DFT results

We ran HSE06 on diffusion of O-site S via O vacancies in cassiterite (SnO2) (path: the lowest for long-range travel along one line, charge +2) (remark: a rival form or path lies close; not checked against measurements) and found that its lowest eigenvalue of the saddle-point elastic dipole tensor relative to the orientation-averaged ground state (positive for lattice expansion) is -16.2 eV, its intermediate principal value of the saddle-point elastic dipole tensor relative to the orientation-averaged ground state (positive = expansive) is 5.2 eV and its largest eigenvalue of ΔPij = Pij(saddle) − ⟨Pij(ground state)⟩ averaged over orientations (positive for lattice expansion) is 13.5 eV.
When diffusion of Ga-site B via Ga vacancies in cubic GaSb (path: the lowest for long-range travel, charge -3) is calculated with PBEsol (remark: not checked against measurements), the lowest eigenvalue of the saddle-point elastic dipole tensor relative to the orientation-averaged ground state (positive for lattice expansion) is -5.9 eV, the intermediate principal value of the saddle-point elastic dipole tensor relative to the orientation-averaged ground state (positive = expansive) is 1.7 eV and the largest eigenvalue of ΔPij = Pij(saddle) − ⟨Pij(ground state)⟩ averaged over orientations (positive for lattice expansion) is 3.2 eV.
We ran r2SCAN on He interstitial migration in CuAu-I ordered InGaAs2 (an ordered alloy, path: the lowest for long-range travel within one plane, charge 0) (remark: a rival form or path lies close; not checked against measurements) and found that its lowest eigenvalue of the saddle-point elastic dipole tensor relative to the orientation-averaged ground state (positive for lattice expansion) is -1.9 eV, its intermediate principal value of the saddle-point elastic dipole tensor relative to the orientation-averaged ground state (positive = expansive) is 2.1 eV and its largest eigenvalue of ΔPij = Pij(saddle) − ⟨Pij(ground state)⟩ averaged over orientations (positive for lattice expansion) is 2.5 eV.
When N migration by the vacancy mechanism in theta-Al2O3 in C2/m (path: the lowest for long-range travel along one line, on O's site, paired with a vacancy of O, charge -1) is calculated with r2SCAN (remark: a rival form or path lies close; not checked against measurements), the lowest eigenvalue of the saddle-point elastic dipole tensor relative to the orientation-averaged ground state (positive for lattice expansion) is -2.9 eV, the intermediate principal value of the saddle-point elastic dipole tensor relative to the orientation-averaged ground state (positive = expansive) is 0.8 eV and the largest eigenvalue of ΔPij = Pij(saddle) − ⟨Pij(ground state)⟩ averaged over orientations (positive for lattice expansion) is 12.5 eV.
When S interstitial migration in N2 O1 Si2 in Cmc2_1 (path: the lowest for long-range travel along one line, charge -2) is calculated with r2SCAN (remark: not checked against measurements), the lowest eigenvalue of the saddle-point elastic dipole tensor relative to the orientation-averaged ground state (positive for lattice expansion) is -6.0 eV, the intermediate principal value of the saddle-point elastic dipole tensor relative to the orientation-averaged ground state (positive = expansive) is 1.9 eV and the largest eigenvalue of ΔPij = Pij(saddle) − ⟨Pij(ground state)⟩ averaged over orientations (positive for lattice expansion) is 5.0 eV.
We ran PBEsol on Sn interstitial migration in cubic BAs in F-43m (path: the lowest for long-range travel, charge 0) (remark: not checked against measurements) and found that its lowest eigenvalue of the saddle-point elastic dipole tensor relative to the orientation-averaged ground state (positive for lattice expansion) is -11.4 eV, its intermediate principal value of the saddle-point elastic dipole tensor relative to the orientation-averaged ground state (positive = expansive) is -5.4 eV and its largest eigenvalue of ΔPij = Pij(saddle) − ⟨Pij(ground state)⟩ averaged over orientations (positive for lattice expansion) is -1.3 eV.
We ran HSE06 on Ar interstitial migration in cubic InP in F-43m (path: the lowest for long-range travel, charge 0) (remark: a rival form or path lies close; the same calculation in r2SCAN missed its lab check) and found that its lowest eigenvalue of the saddle-point elastic dipole tensor relative to the orientation-averaged ground state (positive for lattice expansion) is -1.5 eV, its intermediate principal value of the saddle-point elastic dipole tensor relative to the orientation-averaged ground state (positive = expansive) is -0.8 eV and its largest eigenvalue of ΔPij = Pij(saddle) − ⟨Pij(ground state)⟩ averaged over orientations (positive for lattice expansion) is 9.4 eV.
We ran r2SCAN on Mn migration by the interstitial mechanism in rhombohedral LaAlO3 in R-3c (path: the lowest for long-range travel along one line, charge 0) (remark: rough, as the host's stress is far from linear; a rival form or path lies close; the supercell may bias an open shell's anisotropy; not checked against measurements) and found that its lowest eigenvalue of the saddle-point elastic dipole tensor relative to the orientation-averaged ground state (positive for lattice expansion) is -6.4 eV, its intermediate principal value of the saddle-point elastic dipole tensor relative to the orientation-averaged ground state (positive = expansive) is -1.0 eV and its largest eigenvalue of ΔPij = Pij(saddle) − ⟨Pij(ground state)⟩ averaged over orientations (positive for lattice expansion) is 24.1 eV.
We ran PBEsol on Ni migration by the interstitial mechanism in cubic Y2O3 in Ia-3 (path: the lowest for long-range travel, charge 0) (remark: not checked against measurements) and found that its lowest eigenvalue of the saddle-point elastic dipole tensor relative to the orientation-averaged ground state (positive for lattice expansion) is -7.7 eV, its intermediate principal value of the saddle-point elastic dipole tensor relative to the orientation-averaged ground state (positive = expansive) is -3.0 eV and its largest eigenvalue of ΔPij = Pij(saddle) − ⟨Pij(ground state)⟩ averaged over orientations (positive for lattice expansion) is 0.9 eV.
When diffusion of La-site Sc via La vacancies in hexagonal La2O3 in P-3m1 (path: the lowest for long-range travel within one plane, charge -3) is calculated with r2SCAN (remark: a rival form or path lies close; not checked against measurements), the lowest eigenvalue of the saddle-point elastic dipole tensor relative to the orientation-averaged ground state (positive for lattice expansion) is -3.3 eV, the intermediate principal value of the saddle-point elastic dipole tensor relative to the orientation-averaged ground state (positive = expansive) is 1.5 eV and the largest eigenvalue of ΔPij = Pij(saddle) − ⟨Pij(ground state)⟩ averaged over orientations (positive for lattice expansion) is 18.9 eV.
We ran HSE06 on Sn migration by the interstitial mechanism in MgO in Fm-3m (path: the lowest for long-range travel, charge +2) (remark: not checked against measurements) and found that its lowest eigenvalue of the saddle-point elastic dipole tensor relative to the orientation-averaged ground state (positive for lattice expansion) is -6.6 eV, its intermediate principal value of the saddle-point elastic dipole tensor relative to the orientation-averaged ground state (positive = expansive) is 4.8 eV and its largest eigenvalue of ΔPij = Pij(saddle) − ⟨Pij(ground state)⟩ averaged over orientations (positive for lattice expansion) is 17.4 eV.
When diffusion of Be-site Li via Be vacancies in α-BeO (path: the lowest for long-range travel within one plane, charge -3) is calculated with PBEsol (remark: the pair may not be bound; a rival form or path lies close; not checked against measurements), the lowest eigenvalue of the saddle-point elastic dipole tensor relative to the orientation-averaged ground state (positive for lattice expansion) is -6.0 eV, the intermediate principal value of the saddle-point elastic dipole tensor relative to the orientation-averaged ground state (positive = expansive) is -1.7 eV and the largest eigenvalue of ΔPij = Pij(saddle) − ⟨Pij(ground state)⟩ averaged over orientations (positive for lattice expansion) is 4.9 eV.
When Zn migration by the vacancy mechanism in BN in F-43m (path: the lowest for long-range travel, on B's site, paired with a vacancy of B, charge -4) is calculated with r2SCAN (remark: the pair may not be bound; not checked against measurements), the lowest eigenvalue of the saddle-point elastic dipole tensor relative to the orientation-averaged ground state (positive for lattice expansion) is -8.4 eV, the intermediate principal value of the saddle-point elastic dipole tensor relative to the orientation-averaged ground state (positive = expansive) is -2.3 eV and the largest eigenvalue of ΔPij = Pij(saddle) − ⟨Pij(ground state)⟩ averaged over orientations (positive for lattice expansion) is 15.7 eV.
When Fe interstitial migration in beta-SiC (path: the lowest for long-range travel, charge +2) is calculated with HSE06 (remark: a change of spin could lower the barrier; not checked against measurements), the lowest eigenvalue of the saddle-point elastic dipole tensor relative to the orientation-averaged ground state (positive for lattice expansion) is 0.2 eV, the intermediate principal value of the saddle-point elastic dipole tensor relative to the orientation-averaged ground state (positive = expansive) is 12.8 eV and the largest eigenvalue of ΔPij = Pij(saddle) − ⟨Pij(ground state)⟩ averaged over orientations (positive for lattice expansion) is 23.8 eV.
When Co interstitial migration in α-CaF2 (path: the lowest for long-range travel, charge +1) is calculated with r2SCAN (remark: the supercell may bias an open shell's anisotropy; not checked against measurements), the lowest eigenvalue of the saddle-point elastic dipole tensor relative to the orientation-averaged ground state (positive for lattice expansion) is 1.2 eV, the intermediate principal value of the saddle-point elastic dipole tensor relative to the orientation-averaged ground state (positive = expansive) is 8.4 eV and the largest eigenvalue of ΔPij = Pij(saddle) − ⟨Pij(ground state)⟩ averaged over orientations (positive for lattice expansion) is 14.4 eV.
We ran RPBE on diffusion of Zr-site Nb via Zr vacancies in B1 ZrN (path: the lowest for long-range travel) (remark: a rival form or path lies close; not checked against measurements) and found that its lowest eigenvalue of the saddle-point elastic dipole tensor relative to the orientation-averaged ground state (positive for lattice expansion) is 4.3 eV, its intermediate principal value of the saddle-point elastic dipole tensor relative to the orientation-averaged ground state (positive = expansive) is 9.0 eV and its largest eigenvalue of ΔPij = Pij(saddle) − ⟨Pij(ground state)⟩ averaged over orientations (positive for lattice expansion) is 25.2 eV.